{"compound": "amorphous Al2O3 with 7.2 OH/nm²", "system": "MoCl5 adsorbed on a full inhibitor layer of 1,2,4-triazole (bound by triazole + OH* → C2H2N3* + H2O; 2.7 per nm²), 1.11 nm² supercell", "method": "r²SCAN+rVV10", "remark": "one patch of a glass that a learned potential made; the slab has a lower form", "nearest-neighbour distance from the molecule's Mo to inhibitor N [Å]": 2.22, "vertical distance of the precursor's Mo above the undisturbed layer's highest heavy atom [Å]": 1.1, "net Bader charge of the adsorbed molecule [e]": -0.16}